Task: estimate the r2SCAN result for MgGeN2 in P3m1 (remark: doubtful).
Answer: heat of formation -0.55 eV atom⁻¹

Q: What does r2SCAN give for TaVGe in P3m1?
A: The heat of formation is 0.11 eV atom⁻¹.

Task: estimate the PBE result for ZnSe.
Answer: heat of formation -0.71 eV atom⁻¹
As measured, ZnSe (F-43m) has a formation enthalpy of -163 kJ/mol (298 K).

Task: estimate the revPBE result for ZrTiNb2N4 in I-4m2 (remark: doubtful: it includes the strain energy of another functional's geometry).
Answer: heat of formation -1.40 eV atom⁻¹

Q: What does SevenNet-l3i5 (machine-learned potential) give for otavite (CdCO$_3$) in R-3c?
A: The heat of formation is -1.37 eV atom⁻¹.
When CdCO3 (R-3c) is measured, the formation enthalpy is -750.6 kJ/mol (otavite, 298 K).

Task: estimate the r2SCAN result for Y2ScInN4 in R-3m (remark: doubtful: it includes the strain energy of another functional's geometry).
Answer: heat of formation -1.52 eV atom⁻¹

Task: estimate the r2SCAN result for TaTiC2 in P4/mmm.
Answer: heat of formation -0.96 eV atom⁻¹

Q: What does SevenNet-0 (machine-learned potential) give for TiTaCu$_2$ in P-6m2?
A: The heat of formation is 0.17 eV atom⁻¹.

Q: What does r2SCAN give for Zr$_2$MoC in P6$_3$/mmc?
A: The heat of formation is -0.25 eV atom⁻¹.

Q: What does rSCAN give for HfSiC$_2$ in R3m (remark: doubtful: it includes the strain energy of another functional's geometry)?
A: The heat of formation is -0.13 eV atom⁻¹.

Task: estimate the PBEsol result for TiMo2CN2 in P-6m2.
Answer: heat of formation -0.91 eV atom⁻¹

Q: What does SCAN give for HfWTiC in P-6m2 (remark: doubtful: it includes the strain energy of another functional's geometry)?
A: The heat of formation is -0.20 eV atom⁻¹.

Q: What does PBEsol give for delafossite LaCuO2 in R-3m?
A: The heat of formation is -2.33 eV atom⁻¹.

Task: estimate the r2SCAN result for NbC in Cmcm.
Answer: heat of formation -0.33 eV atom⁻¹
Experimentally, NbC (Fm-3m) has a formation enthalpy of -0.7198 eV/atom (298 K).

Q: What does PBEsol give for alpha-AgGaO$_2$?
A: The heat of formation is -1.33 eV atom⁻¹.

Q: What does PBEsol give for CaRh$_2$Si$_2$ in I4/mmm?
A: The heat of formation is -1.02 eV atom⁻¹.

Q: What does PET-OMAD-S (machine-learned potential) give for YPtAs in F-43m?
A: The heat of formation is -1.13 eV atom⁻¹.

Q: What does PBEsol give for Ru2GeTa in P4/mmm?
A: The heat of formation is -0.30 eV atom⁻¹.

Q: What does PBEsol give for Zr$_2$RuB in P6$_3$/mmc?
A: The heat of formation is -0.23 eV atom⁻¹.

Task: estimate the PBEsol result for HfRuPdSi$_2$ in I-4m2.
Answer: heat of formation -0.76 eV atom⁻¹

Task: estimate the PET-OMAD-S (machine-learned potential) result for Heusler YPd$_2$Sn.
Answer: heat of formation -0.91 eV atom⁻¹

Q: What does PBE give for SrMoS$_4$ in I4$_1$/a (remark: doubtful: it includes the strain energy of another functional's geometry)?
A: The heat of formation is -1.07 eV atom⁻¹.

Task: estimate the PW91 result for LuTi$_3$N$_4$ in Pm-3m (remark: doubtful: it includes the strain energy of another functional's geometry).
Answer: heat of formation -1.89 eV atom⁻¹

Q: What does PBEsol give for TaW$_2$Nb in Pmmm?
A: The heat of formation is -0.06 eV atom⁻¹.

Task: estimate the PBEsol result for InGaBP$_3$ in Imm2.
Answer: heat of formation -0.07 eV atom⁻¹

Task: estimate the PBEsol result for Li$_2$CuSb in P6$_3$/mmc.
Answer: heat of formation -0.41 eV atom⁻¹

Task: estimate the PBE result for HfWMoC$_3$ in P3m1 (remark: doubtful: it includes the strain energy of another functional's geometry).
Answer: heat of formation -0.25 eV atom⁻¹

Task: estimate the PET-OMAD-S (machine-learned potential) result for YRh3Ga in Pm-3m.
Answer: heat of formation -0.15 eV atom⁻¹

Task: estimate the PET-OMAD-S (machine-learned potential) result for In$_4$P$_3$Sb in P-43m.
Answer: heat of formation -0.13 eV atom⁻¹

Q: What does r2SCAN give for Ni$_3$SnIn$_2$ in P-6m2?
A: The heat of formation is -0.24 eV atom⁻¹.

Task: estimate the r2SCAN result for TiGeSi in Fdd2.
Answer: heat of formation -0.44 eV atom⁻¹

Task: estimate the r2SCAN result for Hf2ZrTiN4 in P4mm.
Answer: heat of formation -1.89 eV atom⁻¹